First-principles data

formula & space group & functional & remark & ω_max(Γ) [cm-1] \\
\hline
Nb2WC2 & R3m & PET-OMat-S (machine-learned potential) & without LO-TO splitting & 613 \\